Task: estimate the r²SCAN+U result for MoF3 (molybdenum trifluoride) (space group R-3c, No. 167).
Answer: mean Bader atomic volume of molybdenum 12.8 Å³ and mean Bader atomic volume of fluorine 14.7 Å³